Calculated properties

Within DFT (r2SCAN), the La3ZnIn2(110) surface (space group P4/mmm, #123) (10.6-Å-thick slab) is found to have a surface energy γ of 0.8 J m-2. the K2Ag2GeS4(001) surface (space group Fddd, #70) (15.5-Å-thick slab) was studied in PET-MAD-S 1.6 (machine-learned potential), where its surface energy γ equals 0.2 J m-2. the ordered Sc2In0.5Ga0.5N(11-20) surface (space group P-6m2, #187) (6.4-Å-thick slab) was studied in HISS (remark: doubtful: it includes the strain energy of another functional's geometry), where its surface energy γ equals 1.5 J m-2. Within MACE-MPA-0 (machine-learned potential), the Rh5Pd(110) surface (space group P4/mmm, #123) (5.7-Å-thick slab) is found to have a surface energy γ of 2.2 J m-2. Within HISS, the ordered PbSe0.5Te0.5(100) surface (space group I41/amd, #141) (9.4-Å-thick slab) (remark: doubtful: it includes the strain energy of another functional's geometry) is found to have a surface energy γ of 0.2 J m-2. Within DFT (PBEsol), the Sc5Bi4Te(110) surface (space group I4/m, #87) (13.2-Å-thick slab) is found to have a surface energy γ of 0.8 J m-2. A (010)-oriented surface of gallia (Ga2O3) (space group Pbcn, #60) (10.0-Å-thick slab) was studied in DFT (r2SCAN), where its surface energy γ equals 1.7 J m-2. Within hybrid DFT (HSE06), the Sc2Zr3Ni2(110) surface (space group C2/m, #12) (9.3-Å-thick slab) (remark: doubtful: it includes the strain energy of another functional's geometry) is found to have a surface energy γ of 1.7 J m-2. Within DFT (LDA), the Ga2AlAs3(100) surface (space group C2, #5) (6.0-Å-thick slab) is found to have a surface energy γ of 0.9 J m-2. the TiMoSi(10-10) surface (space group P-62m, #189) (11.9-Å-thick slab) was studied in PET-OMat-S (machine-learned potential), where its surface energy γ equals 2.4 J m-2. Within hybrid DFT (HSE06), the CaIrP(001) surface (space group P213, #198) (9.2-Å-thick slab) (remark: doubtful: it includes the strain energy of another functional's geometry) is found to have a surface energy γ of 1.5 J m-2. Within DFT (LDA), the Ba2YMoO6(110) surface (space group Fm-3m, #225) (8.8-Å-thick slab) (remark: doubtful: it includes the strain energy of another functional's geometry) is found to have a surface energy γ of 1.5 J m-2. Within mBEEF, the NbCu2(11-20) surface (space group P6/mmm, #191) (4.2-Å-thick slab) (remark: doubtful: it includes the strain energy of another functional's geometry) is found to have a surface energy γ of 1.9 J m-2. Within r2SCAN+D3(BJ)-ATM, the (001) surface of HfGaAl (space group P4/nmm) (14.0 Å film) is found to have a surface energy γ of 1.9 J m-2. Within hybrid DFT (HSE06), the Ru5Pt(11-20) surface (space group P-6m2, #187) (5.4-Å-thick slab) (remark: doubtful: it includes the strain energy of another functional's geometry) is found to have a surface energy γ of 3.3 J m-2. the GdTlSe2(11-20) surface (space group R-3m, #166) (6.2-Å-thick slab) was studied in DFT (r2SCAN) (remark: doubtful: it includes the strain energy of another functional's geometry), where its surface energy γ equals 0.7 J m-2. Within DFT (PBEsol), the (001) surface of MnPd4 (space group I4/m) (7.8 Å film) (remark: not the ground state) is found to have a surface energy γ of 1.9 J m-2. The (100) surface of Zn2CdTe3 (space group Cmc21) (19.7 Å film) was studied in optB86b-vdW (remark: doubtful: it includes the strain energy of another functional's geometry), where its surface energy γ equals 0.4 J m-2. The (10-10) surface of SrRh2 (space group P63/mmc) (9.3 Å film) was studied in MACE-MPA-0 (machine-learned potential), where its surface energy γ equals 1.0 J m-2. the Li2CdTl(110) surface (space group F-43m, #216) (9.5-Å-thick slab) was studied in DFT (PBEsol), where its surface energy γ equals 0.7 J m-2. the Ta5WMo6(001) surface (space group Immm, #71) (13.5-Å-thick slab) was studied in hybrid DFT (HSE06) (remark: doubtful: it includes the strain energy of another functional's geometry), where its surface energy γ equals 3.1 J m-2. Within DFT (r2SCAN), the HfTa5W6(001) surface (space group Immm, #71) (20.5-Å-thick slab) is found to have a surface energy γ of 3.1 J m-2. the Sc3AsTe3(010) surface (space group P21/m, #11) (9.9-Å-thick slab) was studied in MS-PBEl (remark: doubtful: it includes the strain energy of another functional's geometry), where its surface energy γ equals 0.6 J m-2. Within r2SCAN+SOC, the (110) surface of BaY4In5 (space group P4/mmm) (10.7 Å film) (remark: doubtful: it includes the strain energy of another functional's geometry) is found to have a surface energy γ of 0.8 J m-2. the Sc4CNO2(100) surface (space group I4/mmm, #139) (6.7-Å-thick slab) was studied in DFT (r2SCAN), where its surface energy γ equals 1.3 J m-2. the WCo5Al4(110) surface (space group P4/mmm, #123) (7.8-Å-thick slab) was studied in PET-OMat-S (machine-learned potential), where its surface energy γ equals 2.3 J m-2. Within HISS+SOC, the YSO(110) surface (space group Cmce, #64) (5.1-Å-thick slab) (remark: doubtful: it includes the strain energy of another functional's geometry) is found to have a surface energy γ of 1.1 J m-2. the WPt5(010) surface (space group Cmmm, #65) (11.7-Å-thick slab) was studied in PET-MAD-S 1.6 (machine-learned potential), where its surface energy γ equals 1.7 J m-2. the HfPtNiIn(110) surface (space group F-43m, #216) (6.8-Å-thick slab) was studied in hybrid DFT (HSE06) (remark: doubtful: it includes the strain energy of another functional's geometry), where its surface energy γ equals 1.5 J m-2. Within DFT (PBEsol), the Hf3RhS6(11-20) surface (space group R-3, #148) (12.1-Å-thick slab) is found to have a surface energy γ of 0.8 J m-2. the LaAu2ZnAl2(11-20) surface (space group P-3m1, #164) (8.8-Å-thick slab) was studied in r2SCAN+SOC (remark: doubtful: it includes the strain energy of another functional's geometry), where its surface energy γ equals 1.1 J m-2. the MnIr3(11-20) surface (space group P-6m2, #187) (4.0-Å-thick slab) was studied in DFT (LDA) (remark: doubtful: it includes the strain energy of another functional's geometry), where its surface energy γ equals 4.0 J m-2.